First-principles data

LAK on r2SCAN geometries predicts that a Zn atom (neighbours O at 1.93, 1.95, 2.00 and 2.09 Å; nearest metal Zn at 2.91 Å; 2.7 Å from the defect) at interstitial H (charge 0; as H on metal; nearest metals Zn at 1.6 Å, Zn at 1.7 Å, Ga at 2.6 Å, Zn at 2.7 Å and Zn at 2.9 Å) in a-Ga-Zn-O (cation ratio Ga:Zn = 1:2) (remark: a learned potential made the glass; the structure isn't a minimum in HSE06; the isotropic part lacks core polarization; this form is never the stable one in HSE06) has an A_iso(⁶⁷Zn) of -14.7 MHz, a smallest-magnitude principal value of the ⁶⁷Zn hyperfine tensor of -13.5 MHz, a zinc-67 principal hyperfine parameter A of intermediate magnitude of -13.7 MHz and a principal ⁶⁷Zn hyperfine coupling constant of largest magnitude of -16.8 MHz.
r2SCAN gives the F-43m InP host with selenium incorporated at 3.7% of the phosphorus lattice positions (7.3×10²⁰ cm⁻³) (periodic array of neutral dopants, at the undoped r2SCAN+rVV10 lattice, no spin-orbit coupling) (remark: not checked against measurements) an impurity scattering potential for electrons (rms matrix element times cell volume) at q = 0.62 Å⁻¹ and 0.83 eV from the conduction band edge of 71 eV Å³.
r2SCAN+rVV10//rev-vdW-DF2 predicts that the reaction AlHCl2* → AlCl2* + H* on Al/Ir-terminated IrAl(110) (remark: the same calculation in rev-vdW-DF2 missed its lab check) has a TS energy vs. gas-phase reactant of -3.23 eV.
ωB97M(2)//PBE0-D3(BJ) gives the gas-phase reaction TiCl4(NH3) → TiCl4 + NH3 (remark: not checked against measurements) a DH_298 (bond dissociation enthalpy) of 64.6 kJ mol⁻¹.